Computed values

| Crystal | Space group | Theory | Remark | Maximum atomic magnetic moment μ_max [μ_B] | Spontaneous magnetization [T] | Absolute DOS spin polarization at E_F [%] | FM stabilisation energy against the most favourable competing order [meV per magnetic atom] |
|---|---|---|---|---|---|---|---|
| Dy2Ga2Al | Immm | r2SCAN meta-GGA | 4f moments left out; the magnetic order is undecided | 0.09 | 0.06 | 3 | 3 |